DFT results

## Pca21-phase ZrO₂ with scandium on 6.25% of its cation sites, 1.56% of its O sites vacant to compensate and a further 3.12% vacant without compensation, stress-free, one quasi-random Zr30Sc2O61 cell, uniform polarization reversal with oxygen crossing the cation planes, through Pbcm
HSE06 on r2SCAN+rVV10 geometries results
computed band gap (at the transition state): 1.6 eV

## Ga/V-codoped ZrO₂ in the antipolar Pbca phase, 6.25 cation% Ga and 6.25 cation% V, stress-free, one quasi-random Zr28Ga2V2O64 cell
HSE06 on r2SCAN+rVV10 geometries results
remark: not checked against measurements
computed band gap (counting any defect levels): 3.2 eV

## AbC BcA stacking configuration of parallel bilayer MgBr₂, sites lettered from the bottom, anions in capitals
rev-vdW-DF2 with spin-orbit coupling results
remark: not checked against measurements
computed band gap: 4.4 eV

## Ti-doped orthorhombic Pbcn HfO₂ with 12.5% of cation sites doped, clamped to the polar phase's (001) plane at 0% biaxial strain, in its own lowest orientation, one quasi-random Hf28Ti4O64 cell
DFT (r2SCAN) results
remark: not checked against measurements
computed band gap (counting any defect levels): 3.5 eV

## perovskite SrZrO3 with 6 Hf for Zr in 8 formula units, one quasi-random cell, stress-free, space group P21/m
DFT (PBEsol) results
remark: not checked against measurements
computed band gap: 4.0 eV

## Al/Cl co-substituted tetragonal ZrO₂ of space group P42/nmc, with Al on 3.12% of cation sites and Cl on 1.56% of anion sites, stress-free, one quasi-random Zr31AlO63Cl cell
HSE06 on r2SCAN+rVV10 geometries results
remark: not checked against measurements
computed band gap (counting any defect levels): 5.5 eV

## layered hexagonal phase of BeO with a magnesium cation fraction of 25%, constrained to stay flat, stress-free, one quasi-random Be36Mg12O48 cell
HSE06 on r2SCAN+rVV10 geometries results
remark: this method missed its lab check
computed band gap (counting any defect levels): 6.5 eV

## layered hexagonal (held flat) AlN with Zn on 8.33% of the cation sites and Sn on 8.33% of the cation sites, stress-free, one quasi-random Al40Zn4Sn4N48 cell
DFT (PBEsol) results
remark: the same calculation in HSE06 missed its lab check
computed band gap (counting any defect levels): 2.0 eV

## wurtzite AlN with C on 4.17% of the anion sites and O on 4.17% of the anion sites, stress-free, Al48C2N44O2 cell
HSE06 on r2SCAN+rVV10 geometries results
remark: this method missed its lab check
computed band gap (counting any defect levels): 4.8 eV

## SrTiO₃ (perovskite, 8 f.u. cell, 4 Na in place of Sr, 4 Ta in place of Ti), one quasi-random cell, stress-free, space group P1
DFT (PBEsol) results
remark: not checked against measurements
computed band gap: 2.2 eV

## Hf₀.₂₅Zr₀.₇₅O₂:La (Pca2₁, 6.25% cation-site substitution, 1.56% of O sites vacant for charge balance), stress-free, one quasi-random Zr23Hf7La2O63 cell
hybrid DFT (HSE06) results
remark: not checked against measurements
computed band gap (counting any defect levels): 5.0 eV

## Pca2₁ ZrO₂ with 12.5% Ti on the cation sites, (001) film at 0% biaxial strain, one quasi-random Zr28Ti4O64 cell, uniform polarization reversal through the tetragonal structure
HSE06 on r2SCAN+rVV10 geometries results
computed band gap (at the transition state): 4.7 eV

## polar orthorhombic (Pca21) HfO2 with Al on 6.25% of the cation sites and V on 6.25% of the cation sites, stress-free, one quasi-random Hf28Al2V2O64 cell, uniform polarization reversal through the tetragonal structure
HSE06 on r2SCAN+rVV10 geometries results
remark: the tetragonal structure is distorted
computed band gap (at the transition state): 3.5 eV

## AbA–BcB stacking of bilayer MoSSe with its S-Mo-Se sheets in S-to-S contact, under a vertical pressure of 1 GPa, sites lettered from the bottom, anions in capitals
HSE06 on r2SCAN+rVV10 geometries results
remark: not checked against measurements
computed band gap: 1.3 eV

## titanium-doped tetragonal-phase Hf₀.₂₅Zr₀.₇₅O₂ (P42/nmc), doping level 6.25% of cation sites, stress-free, one quasi-random Zr23Hf7Ti2O64 cell
hybrid DFT (HSE06) results
remark: not checked against measurements
computed band gap (counting any defect levels): 5.2 eV

## perovskite BaZrO₃ supercell of 8 formula units with 1 Zr replaced by Y and another 1 by Ta, lowest arrangement found, stress-free, space group P4/m
HSE06 on r2SCAN+rVV10 geometries results
remark: not checked against measurements
computed band gap: 4.4 eV

## phosphorus-substituted Al₀.₆₇Sc₀.₃₃N in the wurtzite structure at an anion-site concentration of 2.08%, stress-free, one quasi-random Al32Sc16PN47 cell, lowest unconstrained path found for polarization reversal in 48 formula units
HSE06 on r2SCAN+rVV10 geometries results
computed band gap (at the transition state): 3.6 eV

## bilayer of PtSSe (S-Pt-Se from the bottom) on PtSSe (Se-Pt-S from the bottom) in AcB CaB stacking, sites lettered from the bottom, anions in capitals
DFT-LDA results
remark: not checked against measurements
computed band gap: 0.5 eV

## rock-salt SrO supercell with 1 of its 16 Sr atoms replaced by Ba, stress-free, space group Im-3m
DD-PBE0 on r2SCAN+rVV10 geometries results
remark: not checked against measurements
computed band gap: 5.4 eV

## nonpolar orthorhombic Pbcn Hf₀.₅Zr₀.₅O₂ co-doped with 3.12% La on the cation sublattice and 1.56% F on the anion sublattice, stress-free, one quasi-random Zr16Hf15LaO63F cell
DFT (PBEsol) results
remark: not checked against measurements
computed band gap (counting any defect levels): 4.5 eV

## Y-doped, O-deficient tetragonal HfO₂ (P42/nmc) with Y on 6.25% of cation sites and compensating vacancies on 1.56% of O sites, clamped to the polar phase's (001) plane at +2% biaxial strain, in its own lowest orientation, one quasi-random Hf30Y2O63 cell
DFT (PBEsol) results
remark: not checked against measurements; the tetragonal cell is distorted, and is tetragonal only on average
computed band gap (counting any defect levels): 4.4 eV

## a (001) superlattice of perovskite BaTiO3 and BaSnO3, 1 and 1 cation planes in turn, stress-free, space group Amm2
DFT-LDA results
remark: not checked against measurements
computed band gap: 2.5 eV

## Na and In co-doped wurtzite ZnO (25% and 25% of cation sites, respectively), stress-free, one quasi-random Zn24Na12In12O48 cell
hybrid DFT (HSE06) results
remark: this method missed its lab check
computed band gap (counting any defect levels): 1.7 eV

## perovskite SrHfO₃ supercell of 8 formula units with 1 Hf replaced by In and another 1 by Ta, lowest arrangement found, stress-free, space group P-1
HSE06 on r2SCAN+rVV10 geometries results
remark: not checked against measurements
computed band gap: 4.8 eV

## La,Ta-codoped polar orthorhombic ZrO₂ (Pca2₁) with 6.25% La and 6.25% Ta on the cation sites, (001) film at +2% biaxial strain, one quasi-random Zr28La2Ta2O64 cell, uniform polarization reversal with the polar and spacer layers swapping roles
HSE06 on r2SCAN+rVV10 geometries results
remark: the band's highest image may be no saddle
computed band gap (at the transition state): 5.6 eV

## HfO₂:(La,H) in the polar Pca2₁ phase, 6.25% cation-site La and 3.12% anion-site H, stress-free, one quasi-random Hf30La2O62H2 cell
HSE06 on r2SCAN+rVV10 geometries results
remark: not checked against measurements
computed band gap (counting any defect levels): 5.8 eV

## tetragonal (P42/nmc) Hf0.75Zr0.25O2 with Ti on 3.12% of the cation sites, stress-free, one quasi-random Hf23Zr8TiO64 cell
hybrid DFT (HSE06) results
remark: not checked against measurements
computed band gap (counting any defect levels): 5.3 eV

## an NbOI2-type monolayer of NbOCl2, at -2% strain along the metal-oxygen chain axis with the other axis held, relaxed from a polar start
HSE06 on r2SCAN+rVV10 geometries results
remark: not checked against measurements; it has no polar well
computed band gap: 1.8 eV

## layered hexagonal Al₀.₇₅Sc₀.₂₅N (layers constrained to be planar) co-doped with 4.17% Hf on the cation sublattice and 4.17% C on the anion sublattice, stress-free, one quasi-random Al34Sc12Hf2C2N46 cell
DFT (r2SCAN) results
remark: the same calculation in HSE06 missed its lab check
computed band gap (counting any defect levels): 1.7 eV

## antipolar orthorhombic (Pbca) ZrO2 with Ca on 3.12% of the cation sites and Nb on 6.25% of the cation sites, stress-free, one quasi-random Zr29Nb2CaO64 cell
HSE06 on r2SCAN+rVV10 geometries results
remark: not checked against measurements
computed band gap (counting any defect levels): 4.7 eV

## monoclinic P21/c HfO₂ co-doped with Al (3.12%) and V (3.12%) on the cation sublattice, stress-free, one quasi-random Hf30AlVO64 cell
HSE06 on r2SCAN+rVV10 geometries results
remark: not checked against measurements
computed band gap (counting any defect levels): 3.0 eV

## Ga and Gd co-doped wurtzite AlN (16.7% and 16.7% of cation sites, respectively), stress-free, one quasi-random Al32Ga8Gd8N48 cell
HSE06 on r2SCAN+rVV10 geometries results
remark: this method missed its lab check; 4f levels left out
computed band gap (counting any defect levels): 4.0 eV